Computed values

| compound | space group | system | method | remark | result |
|---|---|---|---|---|---|
| 3C-SiC | F-43m, cubic | boron-boron pair (B_C–B_Si), 3C polytype, charge +1, spin 1/2, about Cs symmetry, nucleus: C with 4 Si at 1.88 to 1.91 Å, 2.96 Å from the atom with the most spin, mean of 2 alike | DD-PBE0 on HSE06 geometries | probably depends on the cell's size | isotropic ¹³C hyperfine coupling constant 4.99 MHz; dipolar part of the ¹³C hyperfine interaction, (A∥ − A_iso)/2 4.08 MHz; Voronoi spin population of the atom 0.036 electrons |
| cubic diamond (C) | - | germanium–vacancy pair (Ge_C–V_C), charge -1, spin 1/2, about C2h symmetry, nucleus: C with 4 C at 1.52 to 1.55 Å, 2.44 Å from the atom with the most spin, mean of 4 alike | HSE06 | - | isotropic ¹³C hyperfine coupling constant 9.09 MHz; dipolar part of the ¹³C hyperfine interaction, (A∥ − A_iso)/2 1.96 MHz; Voronoi spin population of the atom 0.013 electrons; PAW-sphere s spin population of the atom 0.002 electrons; p-projected spin magnetization within the atom's PAW sphere 0.009 electrons |